Calculated properties

Formula, Symmetry, System, Functional, Density of states within about 0.2 eV of the Fermi level [states/eV per atom], Mean Fermi velocity [10⁵ m/s], Energy relative to the unstrained cell [meV/atom], "Mean in-plane stress, positive in tension [GPa]"
orthorhombic AlCuAgPt, #47, "(001) biaxial strain, ε_∥ = +1.6%, ε_⊥ = 0", PBEsol, 0.384, 6.920, 8.199, 5.724